Simulation summary

rev-vdW-DF2 run on Rh(MeCp)(chd) adsorbed on Rh(111) precovered with 7.6 O per nm², 1.57 nm² cell, chd: 1,3-cyclohexadiene (remark: includes a transfer of charge that depends on the cell, and is probably overstated; the layer has a lower arrangement that the search missed; the search may have missed a lower arrangement of the layer) finished: net charge of the adsorbed species by Bader analysis = 0.54 e, work function change upon adsorption, ΔΦ = -1.68 eV, harmonic ν_max of the adsorbate = 3152 cm⁻¹
rev-vdW-DF2 run on IrF₆ adsorbed on B-precovered Ir(211) with 3.7 B atoms per nm², cell cross-section 1.09 nm^2 finished: net charge of the adsorbed species by Bader analysis = -1.83 e, work function change upon adsorption, ΔΦ = 1.38 eV, harmonic ν_max of the adsorbate = 639 cm⁻¹
rev-vdW-DF2 run on F adatom on Ru(0001) precovered with 11.8 F atoms per nm², cell cross-section 1.02 nm^2 finished: net charge of the adsorbed species by Bader analysis = -0.57 e, work function change upon adsorption, ΔΦ = 0.47 eV, harmonic ν_max of the adsorbate = 405 cm⁻¹
rev-vdW-DF2 run on COOH adsorbed on I-precovered Mo(321) with 5.4 I atoms per nm², cell cross-section 1.11 nm^2 finished: net charge of the adsorbed species by Bader analysis = -0.89 e, work function change upon adsorption, ΔΦ = 0.16 eV, harmonic ν_max of the adsorbate = 3495 cm⁻¹